Relaxed structures from a DFT study of these cases:
- C on O's site with added H near the interface of amorphous Al2O3 on amorphous InGaZnO4
- C on O's site near the interface of amorphous Al2O3 on amorphous InGaZnO4

They can include metastable forms and reference structures, such as a clean host or a free molecule. Learned potentials proposed many of the starting structures, and made any amorphous part.

A periodic cell (Al52CGa20HIn20O157Zn20, charge +3), relaxed in r2SCAN:
271
Lattice="11 0 0 0 11 0 0 0 25.6374" pbc="T T T"
O 0.237 9.921 0.228
Ga 8.383 3.662 0.259
In 2.503 3.909 0.438
O 7.54 9.435 0.39
Zn 6.895 0.253 0.659
Zn 3.647 0.521 0.702
Ga 5.566 5.006 0.94
O 8.851 5.306 1.072
In 10.857 6.082 1.099
O 1.249 7.721 1.129
O 5.86 3.177 1.152
In 9.435 9.074 1.163
O 3.732 5.471 1.263
In 3.328 7.549 1.265
O 3.109 2.239 1.611
O 9.155 2.608 1.56
O 3.333 9.695 1.618
O 0.483 0.909 1.746
Zn 0.05 2.835 1.688
Zn 1.455 9.85 1.818
O 5.52 0.322 2.082
O 0.902 4.484 2.16
Ga 5.755 2.054 2.578
O 9.723 7.466 2.568
O 8.867 10.523 2.614
O 6.236 5.625 2.679
H 5.714 6.501 2.715
Zn 8.441 5.892 2.979
Ga 10.445 0.298 3.148
O 4.68 7.654 3.082
Ga 2.872 2.019 3.416
Zn 8.83 2.876 3.445
In 4.417 9.938 3.43
O 0.48 9.71 3.519
O 7.159 1.974 3.744
O 1.319 6.742 3.675
O 4.621 2.675 3.904
Ga 1.384 4.867 3.946
Ga 10.923 7.915 3.935
O 2.937 0.321 4.044
Zn 5.057 4.704 4.079
O 9.232 4.565 4.197
O 1.616 2.964 4.303
O 10.002 1.5 4.435
Zn 3.146 7.057 4.351
In 7.78 0.081 4.488
O 6.178 9.73 4.496
O 3.251 5.118 4.555
In 6.145 7.757 4.891
O 7.966 6.913 5.011
Zn 1.743 10.11 5.018
O 3.204 8.819 5.091
O 6.236 4.192 5.51
Ga 5.723 2.392 5.556
Zn 0.08 2.773 5.622
O 10.767 8.009 5.725
O 0.814 4.816 5.814
O 9.014 10.146 5.86
In 8.298 4.971 5.981
O 6.815 1.067 6.152
O 4.957 6.751 6.209
In 2.748 3.937 6.339
O 4.126 2.237 6.556
Zn 0.346 6.428 6.72
In 8.868 8.223 6.738
O 1.038 10.633 6.752
Zn 2.761 0.834 7.129
O 1.457 2.441 7.147
O 9.716 2.544 7.112
In 3.835 8.263 7.068
In 9.994 0.421 7.175
O 9.461 6.216 7.379
O 4.209 10.337 7.391
Zn 5.632 5.315 7.459
O 1.826 7.548 7.613
O 6.962 8.708 7.638
O 7.423 4.434 7.805
In 6.393 10.802 7.758
Ga 0.911 9.154 7.881
O 3.95 4.438 7.967
O 8.367 0.327 8.527
In 8.016 2.539 8.541
O 10.18 8.897 8.463
Ga 4.348 2.68 8.557
O 6.006 1.871 8.672
In 0.228 3.065 8.776
Zn 8.547 5.518 9.039
O 3.3 1.121 9.118
O 4.203 8.276 9.15
O 10.878 0.977 9.254
O 5.902 6.066 9.304
Ga 3.891 10.171 9.329
O 1.957 9.682 9.365
O 9.443 3.835 9.64
In 6.33 8.122 9.62
Zn 2.235 7.554 9.657
O 5.722 10.358 9.868
Zn 1.579 0.487 9.996
O 1.647 3.901 10.001
Ga 9.982 7.949 10.1
O 8.299 7.113 10.177
O 4.484 3.399 10.38
Ga 4.687 5.256 10.405
O 0.454 6.922 10.383
In 9.318 0.227 10.508
Zn 6 1.341 10.58
O 7.906 1.782 10.678
O 3.175 6.353 10.814
Ga 2.826 2.995 11.183
O 9.752 9.366 11.291
O 2.075 1.384 11.582
In 1.19 5.332 11.627
In 9.133 3.083 11.714
O 3.424 9.358 11.773
Zn 7.478 6.394 11.98
Ga 4.238 7.493 11.981
O 5.929 8.432 11.993
O 5.41 5.9 12.056
O 5.163 1.207 12.269
O 10.969 3.656 12.294
O 10.062 1.017 12.421
Zn 5.051 10.299 12.381
O 8.109 4.688 12.465
O 2.788 4.169 12.572
Ga 0.853 1.254 12.919
Ga 9.81 8.939 13.104
O 8.317 7.778 13.251
Ga 2.292 9.124 13.258
Zn 4.321 4.841 13.444
O 0.548 8.281 13.392
O 3.232 7.383 13.491
O 0.558 5.62 13.647
Ga 5.95 2.019 13.679
O 7.817 2.208 13.735
Ga 6.701 8.451 13.809
O 1.492 10.757 13.798
O 5.869 3.821 14.015
Al 0.036 4 14.096
Al 7.718 4.103 14.083
O 6.27 10.209 14.07
O 0.731 2.354 14.35
Al 0.638 7.007 14.639
O 9.514 10.013 14.564
In 9.312 1.125 14.79
O 9.396 3.826 14.864
O 7.434 5.608 15.07
O 3.085 9.269 15.075
O 5.707 7.63 15.235
O 4.098 5.71 15.316
Al 3.614 7.537 15.306
O 5.33 1.465 15.371
Al 1.889 10.473 15.535
O 10.198 7.29 15.602
O 1.957 6.792 15.744
Al 6.187 10.949 15.675
O 3.034 3.388 15.759
Al 5.788 5.733 15.833
O 0.658 4.251 15.998
Al 2.435 5.051 16.045
Al 8.645 6.527 16.029
Al 1.366 2.503 16.059
Al 9.809 9.031 16.056
O 7.832 0.337 16.224
O 2.213 0.987 16.279
O 8.159 8.283 16.325
O 0.464 9.703 16.336
Al 4.577 2.784 16.367
O 10.492 1.883 16.534
Al 9.786 3.594 16.677
O 5.705 4.136 16.77
O 5.522 9.779 16.805
Al 6.494 8.24 16.924
O 8.051 2.859 17.24
O 8.935 5.19 17.199
O 3.939 7.684 17.279
O 6.628 6.413 17.381
Al 7.252 4.381 17.595
Al 7.892 1.198 17.765
O 2.502 5.207 17.822
Al 4.17 9.327 17.833
O 2.729 10.202 17.757
O 4.264 1.959 17.888
O 1.528 2.584 18.041
Al 0.987 9.608 18.04
Al 2.621 1.066 18.108
Al 2.703 6.88 18.299
O 10.328 3.548 18.494
O 10.165 9.117 18.503
O 6.465 0.588 18.638
Al 10.866 1.804 18.621
O 1.358 7.975 18.552
Al 1.175 4.303 18.661
O 6.725 8.527 18.71
O 0.828 0.202 18.842
O 9.29 0.858 18.783
O 0.154 5.762 18.952
Al 7.207 6.821 19.132
Al 9.464 5.077 19.178
O 7.45 4.776 19.316
O 8.945 6.859 19.308
Al 10.688 7.469 19.252
Al 5.082 1.567 19.423
O 4.552 9.377 19.644
Al 9.487 10.321 19.622
Al 6.377 10.022 19.732
O 3.323 0.943 19.879
O 3.447 6.756 19.919
O 1.964 4.21 20.342
O 5.92 2.872 20.421
O 5.953 6.434 20.357
O 0.45 1.919 20.451
O 7.985 10.163 20.462
Al 0.962 0.194 20.712
Al 6.173 4.673 20.724
Al 4.833 7.796 20.705
O 5.576 0.399 20.874
O 9.747 4.725 20.912
O 2.093 9.74 20.885
Al 3.745 10.534 20.892
O 0.048 7.522 21.001
Al 2.946 5.509 21.062
O 10.428 10.363 21.083
Al 1.32 2.994 21.466
O 6.167 8.8 21.516
Al 6.604 1.719 21.71
O 4.403 4.711 21.781
Al 10.997 5.807 21.768
Al 1.618 8.149 21.756
O 1.756 6.271 22.122
O 3.631 8.06 22.065
Al 7.604 9.626 22.08
O 8.252 2.35 22.189
O 7.21 4.859 22.234
Al 8.911 4.126 22.344
O 1.008 0.445 22.541
O 2.692 2.454 22.55
O 0.394 3.956 22.594
O 3.85 10.877 22.722
Al 4.144 3.373 22.918
Al 10.607 10.228 22.861
O 7.102 0.152 22.983
O 9.017 9.059 22.997
O 5.574 2.313 23.067
O 9.736 5.932 23.085
Al 2.474 0.822 23.321
O 0.739 8.825 23.288
Al 5.394 10.98 23.602
Al 6.748 5.611 23.717
Al 4.07 8.172 23.704
Al 8.625 1.579 23.784
Al 9.275 7.463 23.752
O 9.997 0.498 24.151
O 9.325 3.465 24.166
O 5.058 6.505 24.211
O 7.527 7.139 24.216
O 5.398 9.247 24.194
Al 0.09 3.876 24.287
O 4.144 3.582 24.689
O 6.789 4.321 24.894
O 2.801 8.105 24.85
O 2.184 0.491 24.995
Al 5.781 2.613 24.951
Al 0.974 8.406 25.037
O 5.178 0.846 25.127
Al 6.573 8.364 25.13
O 7.525 1.84 25.177
O 0.95 5.127 25.167
O 10.187 7.672 25.25
O 0.629 2.556 25.336
Al 0.45 0.731 25.47
C 5.45 6.674 25.485

A periodic cell (Al52CGa20HIn20O157Zn20, charge +3), relaxed in r2SCAN:
271
Lattice="11 0 0 0 11 0 0 0 25.6374" pbc="T T T"
O 7.584 9.513 0.137
O 0.214 9.937 0.229
Ga 8.356 3.691 0.309
In 2.519 3.905 0.486
Zn 6.85 0.226 0.553
Zn 3.556 0.475 0.683
In 3.301 7.463 0.949
In 10.874 6.102 1.078
O 1.264 7.724 1.088
In 9.378 9.065 1.073
O 5.782 3.089 1.236
Ga 5.64 4.949 1.235
O 8.93 5.27 1.158
O 3.872 5.473 1.246
C 6.236 7.807 1.403
O 3.07 2.178 1.621
O 9.092 2.586 1.61
O 3.322 9.662 1.639
Zn 10.991 2.838 1.674
O 0.428 0.916 1.769
Zn 1.434 9.732 1.803
O 0.935 4.455 2.127
O 5.165 7.836 2.068
H 7.136 7.865 2.053
O 5.676 0.222 2.165
O 9.707 7.463 2.544
Ga 5.863 1.964 2.64
O 8.89 10.445 2.615
O 6.365 5.528 2.912
Zn 8.568 5.712 3.065
Ga 10.459 0.228 3.179
Ga 2.892 1.981 3.421
In 4.436 9.964 3.418
Zn 8.887 2.72 3.531
O 0.511 9.658 3.526
O 1.246 6.695 3.669
O 7.241 1.836 3.82
O 4.659 2.589 3.913
Ga 1.372 4.818 3.91
Ga 10.854 7.896 3.938
O 2.99 0.303 4.115
Zn 5.128 4.572 4.17
O 6.205 9.227 4.199
O 1.662 2.956 4.315
O 9.429 4.382 4.279
In 7.622 10.781 4.348
O 3.29 5.094 4.494
In 6.269 7.236 4.542
O 10.124 1.36 4.569
Zn 2.929 6.945 4.588
O 3.324 8.716 4.91
Zn 1.799 10.025 4.993
O 8.131 6.707 5.081
Ga 5.682 2.233 5.587
Zn 0.089 2.858 5.593
O 6.307 3.996 5.605
O 10.774 8 5.734
O 0.895 4.854 5.81
O 8.914 10.042 5.792
O 6.432 0.622 5.91
In 8.477 4.763 6.088
O 5.044 6.659 6.1
In 2.76 3.913 6.332
O 4.068 2.198 6.556
O 1.03 10.612 6.675
Zn 0.395 6.444 6.751
In 8.859 8.143 6.76
In 9.965 0.491 6.877
O 9.625 2.666 7.005
In 4.041 8.233 7.002
Zn 2.712 0.809 7.107
O 1.412 2.45 7.126
O 4.159 10.284 7.349
O 9.561 6.149 7.439
Zn 5.691 5.26 7.465
O 1.93 7.591 7.51
O 7.002 8.656 7.741
Ga 0.931 9.162 7.85
In 6.423 10.733 7.767
O 3.978 4.417 7.937
O 7.464 4.447 7.886
O 8.416 0.374 8.352
O 10.212 8.841 8.447
Ga 4.355 2.652 8.532
O 6.03 1.845 8.562
In 8.04 2.541 8.581
In 0.251 3.052 8.779
O 10.915 0.959 9.117
O 3.303 1.101 9.081
Zn 8.623 5.49 9.1
O 4.234 8.248 9.115
O 5.898 6.052 9.302
O 1.954 9.671 9.35
Ga 3.873 10.136 9.288
Zn 2.289 7.501 9.575
O 9.49 3.78 9.679
In 6.349 8.084 9.69
O 5.703 10.364 9.833
Zn 1.578 0.49 9.975
O 1.681 3.882 10
Ga 10.028 7.906 10.084
O 8.342 7.067 10.216
In 9.379 0.177 10.347
O 0.505 6.876 10.329
O 4.521 3.369 10.357
Ga 4.718 5.235 10.423
Zn 6.005 1.302 10.532
O 7.916 1.704 10.621
O 3.201 6.335 10.802
Ga 2.865 2.978 11.18
O 9.75 9.343 11.236
O 2.103 1.372 11.567
In 1.198 5.299 11.62
In 9.144 2.975 11.748
O 3.423 9.36 11.756
Zn 7.536 6.366 12.018
Ga 4.234 7.488 11.975
O 5.922 8.445 11.979
O 5.434 5.899 12.068
O 10.109 0.974 12.23
O 5.195 1.209 12.247
O 10.997 3.595 12.317
Zn 5.025 10.309 12.389
O 8.153 4.644 12.456
O 2.814 4.155 12.57
Ga 0.835 1.269 12.873
Ga 9.801 8.986 13.064
O 8.314 7.81 13.243
Ga 2.28 9.139 13.239
O 0.531 8.301 13.366
Zn 4.345 4.831 13.456
O 3.223 7.394 13.477
O 0.49 5.625 13.603
Ga 5.994 1.996 13.666
O 7.876 2.184 13.713
Ga 6.693 8.465 13.808
O 1.488 10.778 13.774
O 5.902 3.797 13.993
Al 0.004 3.998 14.11
Al 7.724 4.114 14.085
O 6.258 10.223 14.074
O 0.56 2.262 14.384
O 9.509 10.052 14.538
Al 0.613 7.01 14.599
In 9.352 1.155 14.867
O 9.367 3.846 14.905
O 7.421 5.641 15.049
O 3.066 9.284 15.059
O 5.7 7.655 15.238
O 4.099 5.724 15.304
Al 3.595 7.553 15.296
O 5.343 1.483 15.364
Al 1.875 10.495 15.519
O 10.184 7.305 15.581
O 3.024 3.396 15.734
O 1.94 6.793 15.695
Al 6.189 10.964 15.683
Al 5.784 5.772 15.842
O 0.664 4.262 15.935
Al 2.426 5.063 16.029
Al 8.632 6.547 16.028
Al 9.801 9.047 16.023
Al 1.338 2.52 16.07
O 7.831 0.365 16.245
O 2.189 1.008 16.272
O 8.152 8.309 16.321
O 0.442 9.735 16.326
Al 4.572 2.802 16.359
O 10.47 1.926 16.608
Al 9.733 3.623 16.72
O 5.695 4.165 16.762
O 5.516 9.8 16.811
Al 6.492 8.269 16.942
O 8.903 5.223 17.216
O 8.019 2.894 17.283
O 3.912 7.71 17.268
O 6.61 6.442 17.394
Al 7.214 4.419 17.642
O 2.716 10.227 17.746
Al 7.867 1.226 17.793
O 2.465 5.24 17.806
Al 4.157 9.352 17.837
O 4.252 1.992 17.886
O 1.519 2.629 18.032
Al 0.968 9.642 18.037
Al 2.603 1.094 18.111
Al 2.688 6.906 18.303
O 10.313 3.596 18.513
O 1.339 8 18.534
O 10.158 9.154 18.517
Al 10.847 1.84 18.621
O 6.438 0.625 18.651
Al 1.165 4.333 18.687
O 6.711 8.558 18.728
O 0.828 0.248 18.824
O 9.271 0.89 18.798
O 0.142 5.79 19.006
Al 9.442 5.113 19.221
Al 7.19 6.851 19.165
O 8.931 6.897 19.315
Al 10.675 7.509 19.264
Al 5.061 1.618 19.444
O 7.418 4.827 19.362
O 4.536 9.419 19.646
Al 9.456 10.349 19.628
Al 6.353 10.065 19.758
O 3.306 0.984 19.878
O 3.445 6.779 19.913
O 0.442 1.967 20.433
O 1.957 4.246 20.356
O 5.949 6.489 20.411
O 5.882 2.933 20.468
O 7.961 10.206 20.482
Al 0.946 0.243 20.7
Al 4.814 7.847 20.724
Al 6.137 4.736 20.831
O 5.555 0.456 20.887
O 2.074 9.798 20.882
Al 3.731 10.58 20.906
O 9.684 4.769 20.954
O 0.04 7.568 21.006
Al 2.931 5.555 21.076
O 10.413 10.42 21.067
Al 1.301 3.026 21.476
O 6.132 8.875 21.544
Al 6.566 1.78 21.758
O 4.371 4.761 21.819
Al 10.996 5.836 21.76
Al 1.61 8.205 21.764
O 1.744 6.32 22.127
O 3.606 8.127 22.052
Al 7.577 9.688 22.111
O 8.206 2.449 22.228
Al 8.833 4.269 22.428
O 7.105 4.929 22.418
O 0.966 0.514 22.532
O 2.674 2.49 22.549
O 0.397 3.991 22.608
O 3.829 10.953 22.726
Al 10.564 10.295 22.843
Al 4.111 3.413 22.941
O 7.064 0.222 23.01
O 9.02 9.123 22.973
O 5.552 2.384 23.127
O 9.774 5.966 23.089
Al 2.436 0.863 23.315
O 0.694 8.898 23.256
Al 5.353 10.992 23.64
Al 9.286 7.511 23.712
Al 4.133 8.117 23.687
Al 8.584 1.66 23.796
Al 6.564 5.796 23.87
O 9.951 0.563 24.165
O 9.287 3.568 24.221
O 7.638 7.162 24.235
Al 0.084 3.924 24.298
O 5.189 6.829 24.308
O 5.339 9.322 24.273
O 4.082 3.563 24.717
O 2.739 8.177 24.729
O 2.127 0.514 24.984
Al 5.676 2.631 25.026
Al 0.933 8.458 24.977
Al 6.508 8.238 25.061
O 5.138 0.862 25.185
O 7.459 1.988 25.169
O 6.651 4.627 25.24
O 1.002 5.147 25.178
O 10.217 7.68 25.217
O 0.579 2.584 25.355
Al 0.402 0.755 25.487

A periodic cell (Al52CGa20HIn20O157Zn20, charge +3), relaxed in r2SCAN:
271
Lattice="11 0 0 0 11 0 0 0 25.6374" pbc="T T T"
O 0.223 9.905 0.248
Ga 8.246 3.707 0.364
O 7.522 9.359 0.382
Ga 5.129 4.75 0.516
In 2.292 3.818 0.56
Zn 6.894 0.175 0.692
Zn 3.623 0.479 0.704
O 5.936 3.169 1.13
O 8.795 5.35 1.071
In 10.805 6.075 1.096
O 1.183 7.697 1.124
In 9.417 9.044 1.186
O 3.563 5.352 1.338
In 3.232 7.477 1.284
O 3.11 2.194 1.623
O 3.275 9.695 1.574
O 8.986 2.629 1.651
O 0.404 0.892 1.782
Zn 10.871 2.789 1.793
Zn 1.419 9.832 1.854
O 5.498 0.304 2.068
O 0.779 4.443 2.182
H 5.813 6.395 2.524
Ga 5.742 2.041 2.564
O 9.687 7.451 2.605
O 8.825 10.502 2.616
Zn 8.451 5.835 2.986
O 4.484 7.65 2.989
O 6.364 5.811 3.084
Ga 10.398 0.255 3.208
Ga 2.876 1.991 3.439
In 4.377 9.866 3.403
O 0.446 9.682 3.545
Zn 8.742 2.832 3.579
O 1.269 6.713 3.661
O 7.098 1.885 3.789
O 4.612 2.682 3.884
O 2.937 0.286 4.046
Ga 1.356 4.849 3.956
Ga 10.882 7.886 3.987
Zn 5.051 4.692 4.147
O 9.229 4.542 4.229
O 1.61 2.954 4.289
O 6.186 9.51 4.345
Zn 3.085 7.051 4.369
O 10.014 1.501 4.462
In 7.683 10.94 4.49
O 3.23 5.118 4.569
In 6.181 7.501 4.64
Zn 1.732 10.086 5.035
O 3.186 8.801 5.111
O 8.048 6.944 5.2
Ga 5.732 2.338 5.541
O 6.275 4.125 5.54
Zn 0.092 2.771 5.635
O 0.807 4.811 5.824
O 10.806 8.02 5.779
O 9.019 10.127 5.848
In 8.366 4.979 6.046
O 6.711 0.918 6.12
O 5.026 6.735 6.168
In 2.752 3.945 6.352
O 4.118 2.235 6.537
Zn 0.388 6.428 6.766
In 8.864 8.217 6.793
O 1.039 10.643 6.76
In 3.939 8.258 7.044
Zn 2.772 0.826 7.124
O 1.46 2.446 7.148
O 9.709 2.556 7.112
In 9.986 0.425 7.154
O 4.223 10.331 7.411
Zn 5.666 5.316 7.455
O 9.54 6.203 7.462
O 1.884 7.55 7.612
O 7.454 4.452 7.844
O 7.024 8.747 7.787
In 6.395 10.798 7.835
Ga 0.938 9.142 7.869
O 3.974 4.442 7.964
O 8.379 0.354 8.529
Ga 4.355 2.679 8.535
O 10.21 8.912 8.488
In 8.035 2.555 8.57
O 6.024 1.888 8.655
In 0.242 3.068 8.779
O 3.301 1.14 9.101
Zn 8.587 5.521 9.085
O 4.239 8.268 9.146
O 10.876 0.988 9.256
O 5.926 6.058 9.315
Ga 3.885 10.157 9.34
O 1.973 9.685 9.364
Zn 2.277 7.535 9.632
O 9.469 3.825 9.667
In 6.351 8.105 9.681
O 5.678 10.405 9.949
Zn 1.583 0.494 9.968
O 1.667 3.917 9.992
Ga 10.013 7.957 10.118
O 8.339 7.101 10.227
O 4.509 3.387 10.379
Ga 4.716 5.246 10.408
O 0.491 6.937 10.394
In 9.322 0.225 10.506
Zn 5.977 1.418 10.589
O 7.904 1.783 10.695
O 3.201 6.34 10.812
Ga 2.839 2.999 11.168
O 9.754 9.373 11.313
O 2.08 1.391 11.557
In 1.21 5.34 11.624
In 9.155 3.073 11.724
O 3.452 9.336 11.76
Zn 7.514 6.387 12.002
Ga 4.253 7.481 11.982
O 5.959 8.416 11.986
O 5.428 5.893 12.067
O 5.151 1.224 12.283
O 0.001 3.646 12.292
Zn 5.098 10.306 12.296
O 10.066 1.022 12.431
O 8.121 4.673 12.469
O 2.796 4.16 12.571
Ga 0.866 1.273 12.896
Ga 9.826 8.949 13.129
Ga 2.313 9.123 13.236
O 8.341 7.77 13.287
Zn 4.328 4.833 13.439
O 0.567 8.293 13.395
O 3.238 7.374 13.487
O 0.554 5.633 13.643
Ga 5.952 2.017 13.686
O 7.819 2.203 13.746
Ga 6.719 8.458 13.806
O 1.526 10.77 13.755
O 5.877 3.821 14.029
Al 0.062 4.002 14.087
Al 7.729 4.088 14.084
O 6.289 10.213 14.053
O 0.739 2.343 14.352
Al 0.655 7.019 14.64
O 9.535 10.015 14.596
In 9.333 1.124 14.776
O 9.418 3.82 14.849
O 7.453 5.596 15.071
O 3.106 9.273 15.063
O 5.717 7.622 15.222
O 4.104 5.71 15.315
Al 3.622 7.537 15.298
O 5.34 1.461 15.38
Al 1.917 10.497 15.481
O 10.233 7.315 15.628
Al 6.205 10.945 15.66
O 3.05 3.391 15.756
Al 5.796 5.727 15.812
O 1.971 6.79 15.75
O 0.674 4.252 15.98
Al 8.672 6.546 15.989
Al 1.389 2.505 16.053
Al 2.447 5.05 16.05
Al 9.833 9.053 16.118
O 7.846 0.345 16.214
O 2.243 0.989 16.27
O 8.164 8.282 16.308
O 0.515 9.724 16.296
Al 4.594 2.788 16.362
O 10.515 1.887 16.544
Al 9.819 3.607 16.652
O 5.72 4.137 16.762
O 5.539 9.775 16.792
Al 6.502 8.23 16.9
O 8.079 2.882 17.211
O 8.974 5.214 17.172
O 3.946 7.682 17.278
O 6.634 6.404 17.37
Al 7.278 4.408 17.551
Al 7.902 1.224 17.739
O 2.502 5.201 17.834
Al 4.194 9.32 17.828
O 2.777 10.229 17.781
O 4.281 1.984 17.895
O 1.549 2.592 18.03
Al 1.039 9.645 17.986
Al 2.648 1.087 18.102
Al 2.701 6.882 18.29
O 10.14 9.154 18.382
O 10.36 3.576 18.471
O 1.362 8.003 18.495
O 6.475 0.608 18.61
Al 10.873 1.809 18.579
Al 1.185 4.295 18.691
O 6.719 8.525 18.69
O 0.829 0.205 18.806
O 9.285 0.877 18.772
O 0.189 5.802 18.973
Al 9.484 5.105 19.113
Al 7.211 6.828 19.109
Al 10.691 7.522 19.152
O 7.501 4.778 19.277
O 8.959 6.889 19.259
Al 5.1 1.589 19.426
O 4.566 9.366 19.647
Al 9.478 10.327 19.586
Al 6.377 10.047 19.672
O 3.318 0.978 19.886
O 3.429 6.746 19.92
O 5.966 6.404 20.339
O 0.442 1.92 20.398
O 5.96 2.865 20.441
O 1.916 4.182 20.401
O 7.973 10.12 20.433
Al 0.968 0.207 20.666
Al 6.275 4.65 20.69
Al 4.832 7.77 20.714
O 5.569 0.393 20.834
O 9.795 4.778 20.846
O 0.029 7.686 20.906
O 2.106 9.761 20.857
Al 3.757 10.557 20.87
O 10.425 10.389 21.045
Al 2.907 5.503 21.071
Al 1.232 2.961 21.512
Al 10.89 6.021 21.596
O 6.142 8.738 21.573
Al 1.619 8.197 21.729
Al 6.602 1.681 21.765
O 4.361 4.75 21.832
O 1.639 6.272 22.051
O 3.583 8.026 22.068
Al 7.572 9.612 22.062
O 8.297 2.284 22.234
O 7.347 4.796 22.158
Al 9.109 4.007 22.282
O 1.016 0.481 22.489
O 0.047 3.614 22.633
O 2.635 2.543 22.667
O 3.831 10.892 22.707
Al 10.604 10.267 22.83
O 6.986 0.102 22.941
Al 4.129 3.436 22.975
O 9.79 6.003 23.016
O 9.015 9.098 22.975
O 5.556 2.375 23.071
Al 2.459 0.845 23.321
O 0.733 8.852 23.276
Al 6.9 5.55 23.627
Al 5.346 10.857 23.627
Al 9.29 7.502 23.722
Al 4.04 8.089 23.706
Al 8.712 1.664 23.875
O 10.036 0.516 24.167
O 5.052 6.473 24.152
O 7.554 7.109 24.153
O 9.239 3.474 24.309
Al 0.003 3.821 24.347
O 5.343 9.165 24.252
O 4.176 3.648 24.796
O 6.757 4.282 24.814
Al 5.842 2.493 24.906
O 2.765 8.009 24.851
O 2.147 0.51 24.988
Al 0.943 8.399 25.032
O 5.13 0.806 25.096
O 0.886 5.095 25.148
Al 6.571 8.264 25.125
O 7.51 1.733 25.183
O 10.162 7.677 25.239
O 0.562 2.544 25.436
C 5.451 6.58 25.425
Al 0.431 0.709 25.517
